Computed values

Task: estimate the HSE06 result for Cu4 Nb1 Pd1 in F-43m, cubic.
Answer: lowest optical phonon at the zone centre (negative if imaginary) 92.03 cm⁻¹

Q: What does PBEsol give for TaCuGe2 in P4/mmm?
A: The lowest optical phonon at the zone centre (negative if imaginary) is 110.3 cm⁻¹.

Task: estimate the vdW-DF3-opt2 result for ScZrW4 in F-43m.
Answer: lowest optical phonon at the zone centre (negative if imaginary) 128.1 cm⁻¹

Task: estimate the PET-OMAD-S (machine-learned potential) result for Cd1 Mg2 S2 Se1 in Cmc2_1, orthorhombic.
Answer: lowest optical phonon at the zone centre (negative if imaginary) 46.74 cm⁻¹, mean lattice thermal conductivity at 300 K 5.044 W/(m K) and mean lattice thermal conductivity at 300 K with a single isotope of each element 5.170 W/(m K)

Task: estimate the PET-MAD-S 1.6 (machine-learned potential) result for CsK2P in Fm-3m.
Answer: lowest optical phonon at the zone centre (negative if imaginary) 76.85 cm⁻¹

Q: What does PBEsol give for Ir2 Mg3 Rh1 Sn3 in P-62m, hexagonal?
A: The lowest optical phonon at the zone centre (negative if imaginary) is 83.74 cm⁻¹, the resistivity from phonons at 300 K (in the basal plane) is 19.19 μΩ cm, the resistivity from phonons at 300 K (along c) is 35.34 μΩ cm, the electron-phonon coupling constant λ is 0.494 and the electrons' mean free path at 300 K is 9.020 nm.

Task: estimate the PBEsol result for Be1 Mg2 O3 in Imm2, orthorhombic.
Answer: lowest optical phonon at the zone centre (negative if imaginary) 204.9 cm⁻¹, mean electronic relative permittivity 3.152 and long-wavelength refractive index (mean over directions) 1.775

Task: estimate the PBEsol result for Hg1 In1 P1 Te1 in R3m, rhombohedral.
Answer: lowest optical phonon at the zone centre (negative if imaginary) 27.69 cm⁻¹

Task: estimate the HSE06 result for Ag1 Cu1 Fr2 Se4 Ti1 in C222, orthorhombic.
Answer: lowest optical phonon at the zone centre (negative if imaginary) 17.75 cm⁻¹

Q: What does HSE03 give for Y2AgGa in Amm2?
A: The lowest optical phonon at the zone centre (negative if imaginary) is 96.62 cm⁻¹.

Q: What does r2SCAN give for Cd2 Cs2 Po2 S1 in C2/m, monoclinic (under uniaxial strain of +2% in the [001] direction)?
A: The lowest optical phonon at the zone centre (negative if imaginary) is 32.38 cm⁻¹.

Task: estimate the HSE06 result for Ba2ZrMnO6 in Fm-3m (remark: not the ground state).
Answer: lowest optical phonon at the zone centre (negative if imaginary) 129.6 cm⁻¹